Computed values

- ScAlInTe4 [Imma]: BEEF-vdW (remark: doubtful: it includes the strain energy of another functional's geometry) energy of formation -0.57 eV/atom
- VNi2Ga [P6_3/mmc]: BEEF-vdW density of states within about 0.4 eV of the Fermi level 0.819 states/eV per atom